DFT results

Q: What does SG4 give for a (110) surface slab of Ta-Nb-Cr-Ru compound TaNbCrRu (thickness ~11 Å, Mn replacing the outermost Cr atoms) (remark: doubtful)?
A: The near-Fermi-level density of states (DOS, window half-width ≈ 0.2 eV) is 0.816 states/eV per atom.

Task: estimate the DFT (LDA) result for GeSbTe3 (P21/m) (remark: doubtful).
Answer: near-Fermi-level density of states (DOS, window half-width ≈ 0.2 eV) 0.570 states/eV per atom

Q: What does hybrid DFT (HSE06) give for a (100) slab of Ba-Ga compound BaGa4 (I4/mmm) (6.8 Å thick film)?
A: The near-Fermi-level density of states (DOS, window half-width ≈ 0.2 eV) is 0.455 states/eV per atom.

Task: estimate the HSEsol+SOC result for the La-Zn-Al compound LaZnAl (Imm2).
Answer: near-Fermi-level density of states (DOS, window half-width ≈ 0.2 eV) 0.378 states/eV per atom

Task: estimate the HSEsol result for a (10-10) slab of Sr-In compound SrIn5 (P6/mmm) (13.4 Å thick film).
Answer: near-Fermi-level density of states (DOS, window half-width ≈ 0.2 eV) 0.568 states/eV per atom

Q: What does r2SCAN+rVV10 give for a (001) slab of nickel germanide NiGe (P4/nmm) (14.4 Å thick film) (remark: doubtful)?
A: The near-Fermi-level density of states (DOS, window half-width ≈ 0.2 eV) is 0.478 states/eV per atom.

Q: What does WC give for the Ti-Mn-Fe compound Ti5Mn4Fe (P4/mmm)?
A: The near-Fermi-level density of states (DOS, window half-width ≈ 0.2 eV) is 0.933 states/eV per atom, the spin polarization near EF is -67.21 % and the maximum site-projected spin moment is 1.121 Bohr magnetons.

Q: What does HISS give for a (100) surface slab of Mg-Sc-Sn compound Mg2ScSn3 (approximately 9 Å in thickness, {110}-oriented in the parent tetragonal frame, zinc in place of the outermost magnesium)?
A: The near-Fermi-level density of states (DOS, window half-width ≈ 0.2 eV) is 0.455 states/eV per atom.